First-principles data

Task: estimate the HSE result for YMn3Ga9 (C2/m) (+3% strain applied along the [001] axis).
Answer: magnetic moment 0.72 μB per atom

Task: estimate the r2SCAN+rVV10 result for MnVSe3 (P21/m) (+0.75% biaxial strain in the (001) plane).
Answer: magnetic moment 0.00 μB per atom

Q: What does GGA-PBEsol give for Sr3Sc2Cr2As2O5 (I4/mmm)?
A: The magnetic moment is 0.00 μB per atom.

Q: What does r2SCAN-L give for Os4FeGa5 (P4/mmm) ((110) plane strained biaxially by +1.6%)?
A: The magnetic moment is 0.18 μB per atom.

Q: What does GGA-PBEsol give for Ce2AsCl2I (P4mm) (+2% strain applied along the [001] axis)?
A: The magnetic moment is 0.30 μB per atom.

Q: What does r²SCAN give for TiVCo4 (F-43m)?
A: The magnetic moment is 1.19 μB per atom.

Q: What does GGA-PBEsol give for Ag7Co3 (C2/m)?
A: The magnetic moment is 0.50 μB per atom.

Q: What does BEEF-vdW give for RaMnTeO6 (P312) (external pressure of 6 GPa)?
A: The magnetic moment is 0.33 μB per atom.